Q: What does LAK ΔSCF on r²SCAN geometries give for an O atom (of a hydroxyl; neighbours Zn at 1.98 Å (which has 4 O), Zn at 2.04 Å (4 O); H at 0.968 Å; 0.97 Å from the defect) at an O vacancy holding two H (charge +2; as one H on metal and a hydroxyl; the missing O was bonded to 2 Ga and 1 Zn; nearest metals Ga at 1.4 Å, Zn at 1.9 Å, Ga at 2.3 Å, Zn at 3.6 Å and Zn at 3.6 Å) in amorphous Ga-Zn-O with Ga:Zn = 1:5 (remark: a learned potential made the glass; includes a lasting rearrangement of the glass; without the cell's charged background, about 0.2 eV higher per unit of positive charge)?
A: The core-level O 1s binding-energy shift (relative to its element's mean in the defect-free film) is 1.24 eV.

Q: What does HSE06 ΔSCF on r²SCAN+rVV10 geometries give for an O atom (bonded to 2 Si of the surface) of adsorbed atomic O on H-terminated Si0.5Ge0.5(100)-(2×1) (one H per dimer atom) (at a coverage of 0.82/nm²) (remark: not checked against measurements; one random arrangement of the alloy; a bond of the surface opens)?
A: The core-level O 1s binding-energy shift (relative to O bonded to 2 H in gaseous H2O) is -4.15 eV.

Task: estimate the PBEsol ΔSCF on HSE06 geometries result for an O atom (bonded to 2 Ga at 1.86 to 1.98 Å and 1 In at 2.22 Å; 2.5 Å from the defect's centre; 2.4 Å into the amorphous InGa3Zn2O8 from the interface) at an O vacancy (charge +2; 2.5 Å into the amorphous InGa3Zn2O8 from the interface) in a stack of amorphous HfO2 on amorphous InGa3Zn2O8 (remark: atoms' shifts narrowly missed their lab check; one small model of the interface; includes a wider rearrangement of the stack).
Answer: core-level O 1s binding-energy shift (relative to the same atom without the defect) 0.48 eV, initial-state part of the O 1s shift (relative to the same atom without the defect) 0.57 eV and final-state (screening) part of the O 1s shift (relative to the same atom without the defect) -0.09 eV

Q: What does PBEsol ΔSCF on r²SCAN+rVV10 geometries give for an O atom (in CO; bonded to C) of reacted COS (split into CO (on Ru) and S (on Ru)) on Ru(0001), with a quarter layer of O in hcp hollows (2×2) (coverage 0.99 per nm²) (remark: not checked against measurements; other products may be lower)?
A: The core-level O 1s binding-energy shift (relative to O bonded to C in gaseous COS, after adding the adsorbate-free surface's work function) is -3.22 eV.

Q: What does HSE06 ΔSCF on r²SCAN geometries give for a Hg-for-In substitution (Hg_In) in cubic indium oxide (charge -1, on the In site with 6 O at 2.13 to 2.23 Å, atom: O with 3 In at 2.09 to 2.17 Å and 1 Hg at 2.41 Å, 2.4 Å from the defect) (remark: such values missed their lab check)?
A: The core-level O 1s binding-energy shift (relative to the perfect crystal) is -0.71 eV.

Q: What does r²SCAN ΔSCF on r²SCAN+rVV10 geometries give for an O atom (in a molecule with no bond to the surface; bonded to C) of intact adsorbed CF3COOH on amorphous SiO2 with 4.1 Si-CH3 per nm² (coverage 0.69 per nm²) (remark: not checked against measurements; one small patch, and a learned potential made the glass)?
A: The core-level O 1s binding-energy shift (relative to O bonded to C in gaseous CF3COOH) is -1.71 eV, the initial-state part of the O 1s shift (relative to O bonded to C in gaseous CF3COOH) is -0.66 eV and the final-state (screening) part of the O 1s shift (relative to O bonded to C in gaseous CF3COOH) is -1.05 eV.

Q: What does LAK ΔSCF on r²SCAN geometries give for an O atom (neighbours Zn at 1.93 Å (which has 3 O), In at 2.03 Å (5 O), In at 2.06 Å (5 O); 2.8 Å from the defect) at interstitial H (charge -1; as H on metal; nearest metals Zn at 1.6 Å, Zn at 1.7 Å, Ga at 3.1 Å, In at 3.3 Å and In at 3.3 Å) in amorphous 3:1:2 indium-gallium-zinc oxide (remark: not checked against measurements; a learned potential made the glass; usually not the lowest form at this charge; without the cell's charged background, about 0.2 eV higher per unit of positive charge)?
A: The core-level O 1s binding-energy shift (relative to its element's mean in the defect-free film) is -0.41 eV.

Q: What does LAK ΔSCF on r²SCAN geometries give for an O atom (bonded to 3 W at 2.04 to 2.20 Å; 1.3 Å outside the electrode's outer plane) in a stack of sandwich of non-crystalline Al2O3 between tungsten (110) slabs enriched in oxygen by 6.2 atoms per nm² (remark: atoms' shifts narrowly missed their lab check; one small model of the interface; the stack has a lower, rebuilt form; the shift's zero is unsure by a few tenths of an eV)?
A: The core-level O 1s binding-energy shift (relative to the mean line 3 to 5.5 Å from the metal in the amorphous Al2O3) is -1.48 eV.